DFT results

Formula & Symmetry & System & Method & Result \\
\hline
Ta2Al3Ti2 & R-3m & - & rVV10 & atomic volume 17 A^3/atom \\
Cs3Rb2CuBiSb & R3m & external pressure of 2 GPa & HSE06 & atomic volume 39 A^3/atom \\
HfNb2Cr2N5 & Imm2 & - & HSE12 & net magnetic moment μ 0.4 μ_B/atom \\
La3Si4Sn2 & C2/m & - & PET-OMat-S (machine-learned potential) & formation enthalpy -0.5 eV/atom \\
NiPdZn10 & Imm2 & +2.25% uniaxial strain along [010] & r²SCAN & atomic volume 14 A^3/atom \\
Au2Ag3 & R-3m & - & PBEsol & formation enthalpy 0.0 eV/atom \\
RbKNaAgF6 & F-43m & in the unit cell of RbKNaCuF6 & r²SCAN & average distance from each atom to its closest neighbor 2.221 angstrom; mean distance d_avg of the 6 nearest atoms from the Ag site 2.039 angstrom \\
tin ditelluride & Fd-3m & - & HSE06 & computed bandgap 0.0 eV \\
C5H8Cl8V2O5 & P2_1/c & in the unit cell of C5H8Cl8Nb2O5 & rVV10 & arithmetic mean of the Voigt and Reuss shear moduli 3.19 GPa; Hill-averaged Young's modulus 8.24 GPa; Poisson's ratio (Hill) 0.289 \\
YAlGeO5 & Pbam & - & PBEsol & atomic volume 11 A^3/atom \\
Sc2Sn3N4 & P-3m1 & - & vdW-DF3-opt1 & N(E) within ~0.2 eV of E_F 0.140 states/eV per atom \\
MnCu5Sb & P4/mmm & - & PBEsol & unit-cell parameter a 3.561 angstrom; cell parameter along the c axis 7.821 angstrom; mass per unit volume 8.279 g/cm³; average distance from each atom to its closest neighbor 2.546 angstrom \\